Calculated properties

Within r2SCAN, hcp Pd (P63/mmc) is found to have a N(E) within ~0.2 eV of E_F of 2.186 states/eV per atom and an average Fermi velocity of 2.382 10⁵ m/s.